crystal & symmetry & functional & energy of formation [eV per atom] & observed \\
\hline
Ga3SbTe2 & P3m1 & r²SCAN+rVV10 & -0.3 & - \\
K2HgSe2 & #139 & r²SCAN+rVV10 & -1.0 & - \\
LiHg2In & Fm-3m & DFT (LDA) & -0.3 & - \\
tetragonal BaTiO3 & #99 & DFT (r2SCAN) & -3.4 & formation enthalpy = -1641 kJ/mol (tetragonal) \\
BaSrNb2O6 & #123 & DFT (r2SCAN) & -3.1 & - \\
SrYHg2 & #225 & DFT (r2SCAN) & -0.5 & - \\
WO2 & #141 & DFT (r2SCAN) & -1.9 & WO2 (monoclinic, P21/c): formation enthalpy = -589.5 kJ/mol, or -2.037 eV/atom (298 K) \\
Ba7B16O31 & C2 & DFT (r2SCAN) & -2.8 & - \\
Li2O & P63mc & DFT (r2SCAN) & -1.9 & Li2O (cubic, Fm-3m): formation enthalpy = -597.9 kJ/mol (298.15 K) \\
LiYRhSb & #216 & DFT (r2SCAN) & -0.9 & - \\
Li3MgNCl2 & #160 & DFT (r2SCAN) & -1.4 & - \\
ThSbTe & I4/mmm & r²SCAN+rVV10 & -1.2 & - \\
LiSCN & R3m & hybrid DFT (HSE06) & -0.3 & - \\
LaRhIr2Ga2 & Cmmm & DFT (r2SCAN) & -0.8 & - \\
CuGaCl4 & P-42c & DFT (r2SCAN) & -1.1 & - \\
TiSb2 & I4/mcm & DFT (r2SCAN) & -0.4 & - \\
CsRbS & #216 & DFT (r2SCAN) & -1.2 & - \\
CaIn3 & #221 & DFT (r2SCAN) & -0.4 & - \\
YSiH & #62 & DFT (r2SCAN) & -0.8 & - \\
PbLa2S4 & #9 & r²SCAN+rVV10 & -2.0 & - \\
TiNbS6 & #6 & rev-vdW-DF2 & -1.0 & - \\
ScZrN2 & #123 & DFT (r2SCAN) & -2.1 & - \\
Li3Sn & #166 & DFT (r2SCAN) & -0.4 & - \\
Ba2B2O5 & P-1 & r²SCAN+rVV10 & -3.0 & - \\
La4Zn3As8 & #111 & r²SCAN+rVV10 & -1.1 & - \\
Ca3YS4 & #139 & DFT-PBEsol & -2.2 & - \\
Li3PS4 & #62 & DFT (r2SCAN) & -1.1 & - \\
BiSe2 & #12 & r²SCAN+rVV10 & -0.2 & - \\
CsY(TeO3)2 & #14 & DFT (r2SCAN) & -2.0 & - \\
Tl2Ni2VS4 & #21 & DFT-PBEsol & -0.6 & - \\
Ga2Al2SbAs3 & #42 & r²SCAN+rVV10 & -0.4 & - \\
InF3 & #167 & DFT (r2SCAN) & -2.8 & formation enthalpy = -1189 kJ/mol, or -3.081 eV/atom \\